Relaxed structures from a DFT study of a Ga vacancy near the interface of SiO2 on the polar faces of Al0.25Ga0.75N

They can include metastable forms and reference structures, such as a clean host or a free molecule. Learned potentials proposed many of the starting structures, and made any amorphous part.

A periodic cell (Al40Ga117H12N150O146Si66, net moment 3 μB), relaxed in HSE06:
531
Lattice="11.0371 11.4701 0 -11.9201 11.4701 0 0.8757 -0.6175 24.9292" pbc="T T T"
N -2.979 7.176 0.495
N -9.17 8.835 0.454
N 2.305 8.836 0.453
N -3.42 18.645 0.486
N -6.85 11.061 0.6
N 4.624 11.062 0.587
N -2.07 4.156 0.695
N 3.299 5.715 0.725
N 0.169 6.444 0.72
N -6.052 7.93 0.699
N 5.426 7.931 0.687
N -2.511 15.622 0.687
N -5.679 16.358 0.743
N 2.859 17.182 0.728
N -0.272 17.909 0.711
N 5.802 16.36 0.754
N -1.154 21.033 0.839
N -1.1 1.136 0.935
N 1.041 3.393 0.861
N -0.717 9.562 0.856
N -3.69 10.319 0.858
N 7.787 10.321 0.851
N -10.032 11.883 0.876
N 1.445 11.881 0.878
N -1.545 12.601 0.94
N -4.693 13.373 0.879
N 6.788 13.376 0.874
N 0.597 14.86 0.861
N -7.783 14.163 0.961
N 3.696 14.161 0.962
Ga -1.178 7.711 1.241
Ga -7.379 9.298 1.223
Ga 4.098 9.299 1.222
Ga -3.89 16.87 1.24
Ga -1.616 19.182 1.22
Ga -0.318 4.698 1.349
Ga -3.445 5.406 1.256
Ga 1.93 7.032 1.279
Ga -4.253 8.509 1.313
Ga 7.22 8.509 1.297
Al -10.417 10.063 1.282
Al 1.06 10.061 1.292
Ga 6.35 11.556 1.344
Ga -8.169 12.317 1.321
Ga 3.308 12.314 1.322
Ga -0.762 16.165 1.345
Ga 1.487 18.5 1.272
Ga -2.462 2.392 1.413
Ga 2.795 3.975 1.436
Al 5.025 6.172 1.379
Al -1.986 10.852 1.444
Al 9.496 10.855 1.427
Ga -5.122 11.553 1.36
Ga -2.905 13.861 1.413
Ga 2.351 15.439 1.434
Al 4.583 17.64 1.382
Al 0.599 1.655 1.463
Al 0.155 13.121 1.466
Ga -6.008 14.641 1.507
Ga 5.47 14.639 1.508
N -3.439 5.449 3.245
N -1.199 7.72 3.219
N 7.168 8.482 3.249
N -7.366 9.228 3.225
N 4.112 9.234 3.21
N 1.109 9.982 3.208
N -3.885 16.913 3.227
N -1.633 19.194 3.197
N 0.669 21.453 3.202
N 0.633 1.645 3.326
N -0.304 4.692 3.293
N 5.016 6.214 3.27
N 1.981 7.016 3.264
N -4.314 8.483 3.261
N -2.03 10.794 3.316
N 9.457 10.793 3.299
N -5.142 11.558 3.309
N 6.33 11.56 3.292
N -8.188 12.326 3.292
N 3.288 12.326 3.293
N 0.188 13.115 3.328
N -0.749 16.163 3.291
N 4.569 17.689 3.282
N 1.537 18.484 3.258
N 2.814 4.002 3.368
N -2.943 13.876 3.356
N 8.535 13.874 3.357
N -6.007 14.676 3.418
N 5.47 14.676 3.419
N 2.369 15.469 3.367
Ga -3.407 18.693 3.839
Ga -1.13 20.971 3.849
Ga 1.037 3.44 3.948
Ga -2.082 4.21 3.927
Al 3.277 5.756 3.923
Ga 0.175 6.484 3.88
Ga -2.959 7.222 3.896
Al -6.049 7.989 3.866
Al 5.428 7.989 3.895
Al 2.4 8.761 3.896
Ga -0.689 9.5 3.864
Ga -3.814 10.274 3.917
Ga 7.66 10.263 3.87
Ga -6.9 11.021 3.92
Ga 4.575 11.014 3.919
Ga -9.964 11.8 3.875
Ga 1.512 11.797 3.879
Ga -1.593 12.593 3.929
Ga 9.888 12.591 3.924
Ga -7.795 14.129 3.949
Ga 3.683 14.124 3.949
Ga 0.59 14.908 3.947
Ga -2.53 15.682 3.924
Al 5.884 16.447 3.921
Al -5.6 16.45 3.92
Al 2.826 17.22 3.91
Ga -0.272 17.954 3.87
Al 1.95 20.229 3.882
Ga -4.708 13.344 3.971
Ga 6.769 13.339 3.968
N 5.316 8.007 5.737
N 3.236 5.749 5.822
N -2.952 7.247 5.848
N -6.058 8.028 5.778
N 2.394 8.752 5.822
N -0.707 9.514 5.812
N 7.684 10.534 5.788
N -9.975 11.812 5.822
N 1.491 11.815 5.825
N -5.597 16.44 5.819
N 5.888 16.448 5.816
N 2.801 17.226 5.813
N -0.233 17.92 5.849
N -3.206 18.54 5.756
N 1.971 20.21 5.811
N -1.127 20.985 5.806
N 0.999 3.445 5.878
N -2.034 4.214 5.873
N 0.191 6.453 5.853
N -3.855 10.309 5.874
N -6.878 11.009 5.886
N 4.587 11.017 5.887
N -1.601 12.581 5.864
N 9.89 12.589 5.862
N -4.73 13.31 5.907
N 6.745 13.322 5.905
N -7.805 14.118 5.888
N 3.671 14.122 5.889
N 0.554 14.917 5.879
N -2.477 15.675 5.874
Al -0.29 4.698 6.449
Al 1.94 6.987 6.419
Al -7.328 9.255 6.447
Ga -2.047 10.779 6.444
Al 1.504 18.453 6.42
Ga 0.628 1.629 6.468
Ga 2.786 3.966 6.453
Ga -3.394 5.465 6.513
Ga 5.042 6.298 6.495
Ga -1.17 7.744 6.455
Ga -4.299 8.508 6.493
Al 4.173 9.243 6.451
Ga 1.055 10.033 6.451
Ga 9.478 10.784 6.457
Al -5.153 11.557 6.481
Al 6.279 11.583 6.495
Ga -8.216 12.313 6.477
Ga 3.248 12.312 6.477
Ga 0.173 13.095 6.468
Ga -2.939 13.859 6.454
Ga 8.541 13.868 6.452
Ga -6.028 14.66 6.487
Ga 5.45 14.669 6.485
Ga 2.339 15.431 6.453
Al -0.736 16.168 6.45
Ga -3.865 16.898 6.533
Ga 4.577 17.721 6.498
Ga -1.561 19.232 6.476
Ga 0.633 21.507 6.451
N -0.295 4.665 8.334
N 1.929 6.962 8.328
N -0.738 16.14 8.335
N 1.495 18.433 8.324
N 0.652 1.577 8.412
N 2.809 3.915 8.39
N -1.203 7.77 8.402
N -7.297 9.232 8.362
N 4.173 9.233 8.377
N -10.411 10.093 8.418
N 1.059 10.098 8.42
N -2.043 10.768 8.381
N 9.448 10.766 8.383
N -5.16 11.578 8.378
N 6.309 11.583 8.381
N -8.247 12.354 8.433
N 3.228 12.356 8.435
N 0.205 13.051 8.412
N -2.944 13.853 8.374
N 8.536 13.852 8.371
N -6.054 14.701 8.444
N 5.422 14.702 8.441
N 2.368 15.391 8.389
N -1.634 19.243 8.411
N -3.443 5.443 8.466
N -6.415 6.248 8.493
N 5.059 6.246 8.505
N -4.344 8.482 8.458
N -3.886 16.909 8.475
N 7.135 8.484 8.75
Ga 0.117 6.462 8.93
Ga 2.373 8.766 8.908
Al -7.803 14.147 8.937
Al 3.673 14.147 8.936
Ga -0.311 17.928 8.937
Ga 1.945 20.232 8.911
Ga 1.034 3.391 9.03
Ga -2.062 4.166 9.011
Ga 3.275 5.68 9.021
Ga -3.821 10.283 8.995
Ga 7.665 10.323 8.987
Ga -6.916 11.041 9.019
Ga 4.552 11.035 9.029
Al -9.962 11.839 9.041
Al 1.509 11.841 9.038
Ga -1.612 12.57 8.966
Ga 9.873 12.578 8.968
Ga -4.714 13.381 9.018
Ga 6.765 13.389 9.018
Ga 0.591 14.861 9.031
Ga -2.501 15.627 9.017
Ga 2.841 17.153 9.027
Ga -2.964 7.239 9.099
Al -6.053 8.008 9.146
Ga -0.707 9.537 9.067
Al -5.609 16.425 9.143
Al 5.88 16.424 9.133
Ga -3.372 18.676 9.117
Ga -1.137 21.009 9.085
Al 5.361 7.991 9.191
N 2.352 8.691 10.85
N -7.834 14.194 10.774
N 3.643 14.194 10.774
N 1.919 20.158 10.846
N -2.046 4.103 10.921
N 0.151 6.486 10.854
N -3.787 10.291 10.913
N 7.694 10.298 10.914
N -1.623 12.585 10.869
N 9.858 12.584 10.869
N -2.487 15.573 10.926
N -0.282 17.957 10.86
N 0.989 3.307 10.975
N 3.199 5.721 11.011
N -2.946 7.24 11.039
N -6.949 11.021 11.009
N 4.526 11.021 11.017
N -9.931 11.855 10.992
N 1.544 11.857 10.991
N -4.667 13.384 10.968
N 6.811 13.385 10.966
N 0.549 14.779 10.976
N 2.764 17.192 11.01
N -6.135 8.078 11.138
N -0.66 9.578 11.067
N -5.609 16.401 11.105
N 5.872 16.401 11.095
N -3.375 18.703 11.061
N -1.091 21.049 11.078
Al 1.872 6.953 11.158
N 5.321 8.074 11.176
Al 1.439 18.423 11.166
Al 0.547 1.539 11.546
Ga -0.282 4.672 11.514
Ga 1.163 10.049 11.546
Ga -2.05 10.831 11.532
Ga 9.434 10.832 11.543
Ga -5.128 11.582 11.513
Ga 6.344 11.586 11.515
Ga -8.122 12.466 11.481
Ga 3.352 12.467 11.479
Al 0.102 13.009 11.547
Al -2.9 13.836 11.545
Al 8.58 13.838 11.542
Ga -0.723 16.141 11.518
Ga 2.744 3.89 11.643
Al -7.535 9.332 11.65
Ga -10.299 10.049 11.566
Ga -6.102 14.549 11.576
Ga 5.377 14.552 11.573
Ga 2.305 15.361 11.643
Ga -3.317 5.405 11.657
Ga -1.149 7.735 11.729
Ga -4.26 8.541 11.676
Ga 7.212 8.54 11.673
Al 3.927 9.336 11.673
Ga -3.763 16.867 11.67
Ga -1.579 19.206 11.745
Ga 4.961 6.208 11.813
Ga 4.532 17.687 11.795
O -6.843 13.468 13.034
O 4.641 13.47 13.031
O -8.793 9.72 13.106
O 2.696 9.719 13.117
O 0.234 0.947 13.161
H 2.797 3.778 13.167
O -0.1 5.142 13.25
H -0.94 7.848 13.248
O -0.21 12.415 13.161
O -2.604 13.604 13.235
O 8.874 13.604 13.232
H 2.357 15.253 13.166
O -4.987 11.399 13.281
O 6.497 11.4 13.281
O -0.546 16.62 13.252
H -1.359 19.324 13.262
O -2.785 5.252 13.372
O -3.953 8.92 13.443
O 7.534 8.922 13.438
O -3.231 16.71 13.383
O 4.97 6.038 13.638
O 4.531 17.528 13.623
O -2.4 11.043 13.717
O 9.084 11.043 13.711
Si -1.623 12.551 13.942
Si 9.858 12.554 13.94
Si -3.983 10.411 14.028
Si 7.501 10.411 14.026
Si -1.398 5.234 14.183
Si -1.841 16.703 14.189
Si -6.716 13.745 14.644
Si 4.769 13.745 14.641
O 3.277 7.692 14.668
Si -8.477 9.274 14.688
Si 3.011 9.272 14.696
O 2.828 19.164 14.658
O -5.542 14.884 14.787
O 5.94 14.886 14.783
O -7.097 10.049 14.925
O 4.393 10.044 14.936
Si 4.135 6.347 14.979
Si 3.697 17.823 14.967
O 3.294 14.179 15.146
O -1.312 3.998 15.216
O 2.992 5.22 15.248
O -1.389 6.544 15.171
O -8.189 14.181 15.15
O -1.747 15.469 15.222
O 2.559 16.689 15.234
O -1.838 18.016 15.172
O -0.849 1.455 15.474
O -4.559 10.476 15.549
O 6.929 10.478 15.548
O -1.287 12.925 15.474
O -6.309 12.485 15.555
O 5.177 12.486 15.553
O 1.157 3.223 15.687
O 0.721 14.693 15.683
Si 2.687 3.74 15.827
O -9.608 9.548 15.811
O 1.882 9.549 15.82
Si 2.252 15.211 15.819
O -3.726 5.58 15.898
Si -6.102 10.918 15.853
Si 5.386 10.92 15.857
O -4.172 17.05 15.902
Si -0.409 2.945 16.003
Si -0.844 14.412 16.004
Si -4.798 15.536 16.079
Si 6.683 15.538 16.076
O -6.433 6.562 16.334
O 5.045 6.556 16.345
Si -2.531 6.657 16.289
Si -2.978 18.128 16.292
O -2.838 8.253 16.527
O 8.634 8.253 16.531
O -0.56 9.645 16.652
O -3.774 14.476 16.739
O 7.7 14.475 16.74
O -1.008 21.118 16.653
Si 0.967 9.389 17.165
O -5.985 15.724 17.167
O 5.493 15.73 17.16
Si 0.52 20.86 17.161
O 2.97 3.781 17.395
Si -2.006 9.382 17.355
Si 9.466 9.382 17.359
O -6.573 10.574 17.351
O 4.921 10.581 17.358
O 2.535 15.256 17.386
O -0.853 3.044 17.568
O -2.871 10.729 17.633
O 8.601 10.729 17.641
O -1.289 14.511 17.569
Si 5.589 5.749 17.677
O -2.014 6.166 17.742
Si 5.148 17.225 17.669
O -2.457 17.636 17.744
O 1.08 7.934 17.918
O 0.635 19.404 17.911
Si -2.405 2.957 18.075
Si -2.842 14.426 18.074
O -10.048 10.534 18.229
O 1.43 10.535 18.234
O -4.56 6.27 18.495
O 6.919 6.264 18.502
O 4.386 5.623 18.736
Si 2.687 16.075 18.746
O 3.945 17.099 18.728
Si 3.126 4.602 18.753
Si -3.049 5.768 18.923
O -1.6 8.906 18.853
Si -6.54 11.011 18.906
Si 4.941 11.013 18.914
O -3.036 13.048 18.869
O 8.442 13.05 18.872
Si -3.489 17.235 18.926
O -2.045 20.376 18.854
O 1.825 5.536 18.977
Si -3.444 11.5 18.961
Si 8.033 11.502 18.97
O 1.384 17.007 18.969
O -2.893 4.157 19.065
O -7.426 12.357 19.112
O 4.052 12.358 19.116
O -3.328 15.624 19.066
O -5.015 11.395 19.18
O 6.464 11.399 19.199
Si 1.384 7.062 19.278
Si 0.943 18.531 19.27
O 3.386 3.422 19.812
O -7.025 9.727 19.788
O 4.45 9.727 19.791
Si -10.231 11.087 19.756
Si 1.246 11.09 19.76
O 2.946 14.894 19.805
O 2.11 1.163 19.966
O 2.613 7.802 20.015
O 1.667 12.636 19.968
O 2.173 19.272 20.006
Si -8.331 13.315 20.076
Si 3.147 13.319 20.077
Si -1.521 9.836 20.186
Si 9.96 9.836 20.187
O -0.284 10.862 20.183
O 11.197 10.861 20.179
O -2.57 6.487 20.282
O 0.099 6.89 20.272
O -2.813 10.782 20.269
O 8.67 10.783 20.275
O -3.008 17.957 20.283
O -0.339 18.359 20.267
Si -8.205 9.095 20.711
Si 3.272 9.098 20.717
O -9.334 10.247 20.799
O 2.144 10.251 20.803
Si -1.294 7.122 21.053
Si -1.73 18.591 21.051
O -1.437 8.713 21.322
O -1.871 20.182 21.322
O -7.571 13.354 21.496
O 3.905 13.362 21.498
O -6.122 11.216 22.104
O 5.351 11.222 22.1
O -7.834 8.65 22.234
O 3.642 8.656 22.241
O -1.385 6.462 22.561
Si -6.668 12.631 22.598
Si 4.806 12.635 22.599
O -1.82 17.931 22.559
O 5.363 4.203 23.23
O -5.33 8.638 23.181
O 6.155 8.636 23.165
O 4.927 15.679 23.232
O 0.004 4.294 23.3
O 1.566 7.314 23.26
O -0.436 15.757 23.291
O 1.131 18.78 23.26
O -1.259 1.926 23.387
O -2.69 4.105 23.4
O 2.767 4.704 23.352
O -4.075 6.258 23.409
O -5.478 13.416 23.372
O -1.7 13.389 23.384
O 5.996 13.419 23.376
O -3.131 15.571 23.392
O 2.33 16.171 23.351
O -4.514 17.729 23.399
O 1.559 0.87 23.516
Ga -5.448 10.377 23.54
Ga 6.024 10.373 23.531
O 1.114 12.344 23.524
O 4.684 6.615 23.551
O -2.743 8.33 23.582
O 8.74 8.331 23.576
Si 2.711 8.379 23.56
O -1.134 10.345 23.645
O 10.342 10.352 23.641
O -3.705 10.906 23.592
O 7.768 10.905 23.585
O 4.241 18.087 23.56
Si 2.277 19.845 23.556
Ga 1.208 5.574 23.695
Si -2.518 6.745 23.684
O -9.443 9.862 23.683
O 2.026 9.865 23.684
O -7.784 12.132 23.741
O 3.69 12.134 23.74
Ga -4.896 15.189 23.726
Ga 6.585 15.19 23.732
Ga 0.768 17.037 23.686
Si -2.959 18.215 23.676
Si -1.259 3.468 23.808
Si 6.157 7.237 23.843
Si -1.7 14.932 23.8
Ga -0.188 0.596 23.885
Si 4.216 5.08 23.854
Si -5.322 7.237 23.853
Ga -0.632 12.06 23.889
Si 3.776 16.55 23.856
Si -2.605 9.853 24.02
Si 8.871 9.856 24.012
Si -9.188 11.414 24.047
Si 2.287 11.415 24.05
H -0.328 20.517 24.749
H 1.946 2.759 24.767
H 0.106 9.043 24.766
H -3.854 12.725 24.785
H 7.627 12.733 24.779
H 1.5 14.221 24.767
H -6.815 13.582 24.878
H 4.666 13.578 24.879
